Q: What does r2SCAN+rVV10 give for the reaction Si-H + H2S → Si-SH + H2 of one molecule with one Si-H bond in amorphous hydrogenated silicon with 10 at.% hydrogen content (simulated as H₁₂Si₁₀₈) (single Si–H bond (1.5 Å) chosen for a low TS energy, attacked Si with 1 H and 3 Si neighbours, leaving H with 1 Si neighbours) (remark: a learned potential made the glass; some cells of the glass have a lower form; the highest of 3 saddles; a higher saddle may lie on the way; the gap nearly closes, so one determinant may be unreliable)?
A: The transition-state ΔZPE with respect to the free molecule and the bare glass is -0.05 eV.